Computed values

## SrBe<sub>2</sub>P<sub>2</sub> [P-3m1]
PBEsol results
direction-averaged hole mass m<sub>h</sub> (harmonic mean): 0.273 m_0
polycrystalline shear modulus in the Voigt-Reuss-Hill approximation: 54.65 GPa
E<sub>VRH</sub>: 133.7 GPa
C<sub>11</sub>: 165.9 GPa
C<sub>12</sub>: 30.08 GPa

## Al5P3As2 [I-4m2]
SOGGA results
direction-averaged hole mass m<sub>h</sub> (harmonic mean): 0.314 m_0

## yttrium orthoaluminate (YAlO<sub>3</sub>) [P2<sub>1</sub>/m]
PBEsol results
remark: doubtful
direction-averaged hole mass m<sub>h</sub> (harmonic mean): 1.951 m_0

## Mg5S2SeTe2 [R3m]
rMS-RPBEl results
direction-averaged hole mass m<sub>h</sub> (harmonic mean): 0.544 m_0

## Pb<sub>3</sub>Mg<sub>2</sub>S<sub>3</sub>Se<sub>2</sub> [R3m]
PBEsol results
direction-averaged hole mass m<sub>h</sub> (harmonic mean): 0.225 m_0
polycrystalline shear modulus in the Voigt-Reuss-Hill approximation: 31.53 GPa
E<sub>VRH</sub>: 80.90 GPa
C<sub>11</sub>: 97.15 GPa
C<sub>12</sub>: 39.64 GPa

## Sr<sub>2</sub>CdB<sub>2</sub>O<sub>6</sub> [C2/m]
PBEsol results
remark: doubtful
direction-averaged hole mass m<sub>h</sub> (harmonic mean): 1.529 m_0

## Po<sub>3</sub>SeS<sub>5</sub> [P1]
optB86b-vdW results
direction-averaged hole mass m<sub>h</sub> (harmonic mean): 0.297 m_0

## ordered In<sub>0.5</sub>Ga<sub>0.125</sub>Al<sub>0.375</sub>Sb [P-4m2]
TASK results
direction-averaged hole mass m<sub>h</sub> (harmonic mean): 0.138 m_0

## La<sub>4</sub>Pd<sub>3</sub>PtBi<sub>4</sub> [P-43m]
HSE06 results
remark: doubtful: the gap is so narrow that the bands may be inverted
direction-averaged hole mass m<sub>h</sub> (harmonic mean): 0.097 m_0

## Cs<sub>3</sub>F<sub>2</sub>Br [P-3m1]
PBEsol results
direction-averaged hole mass m<sub>h</sub> (harmonic mean): 2.379 m_0
polycrystalline shear modulus in the Voigt-Reuss-Hill approximation: 8.40 GPa
E<sub>VRH</sub>: 22.06 GPa
C<sub>11</sub>: 28.23 GPa
C<sub>12</sub>: 13.85 GPa

## Rb<sub>2</sub>AuAs [Cmcm]
AM05 results
direction-averaged hole mass m<sub>h</sub> (harmonic mean): 1.260 m_0

## ordered Sr<sub>2</sub>SnTe<sub>0.5</sub>Se<sub>2.5</sub> [C2/m]
r²SCAN results
direction-averaged hole mass m<sub>h</sub> (harmonic mean): 0.458 m_0